First-principles data

bare Mo(110), surface Mo atom (bonded to 10 Mo, and to 2 C of the adsorbate; 0.1 Å above the adsorbate-free surface's top heavy atom; one of 2 alike) beside intact adsorbed hexafluoroacetylacetone (enol), coverage 0.89 per nm²
functional: r2SCAN ΔSCF on r2SCAN+rVV10 geometries
remark: its lab check passed, but had no case like this
core-level Mo 3d5/2 binding energy (from the Fermi level, calibrated to one measured line): 227.65 eV
core-level Mo 3d5/2 binding-energy shift (relative to the substrate's own line): -0.25 eV
initial-state part of the Mo 3d5/2 shift (relative to the substrate's own line): -0.19 eV
final-state (screening) part of the Mo 3d5/2 shift (relative to the substrate's own line): -0.06 eV